Calculated properties

Calculations on CuPt (001) in I4_1/amd, No. 141 (3.8 Å film) with TM yield a density of electronic states g(E) within roughly 0.2 eV on either side of the Fermi level of 1.151 states/eV per atom.

Calculations on P-site Cl in P2SbSe3Y6 in P-1, No. 2 (1 in 6) with vdW-DF-C09 yield a density of electronic states g(E) within roughly 0.4 eV on either side of the Fermi level of 0.365 states/eV per atom.

With hybrid DFT (HSE06), we obtain for Al5CoCu2NiRu in Amm2, No. 38 a magnetic moment per atom of 0.08 Bohr magnetons per atom.

With DFT (r2SCAN), we obtain for FeGa6Y2 (111) in Fm-3m, No. 225 (14.8 Å film) an E_surf of 1.06 J m-2.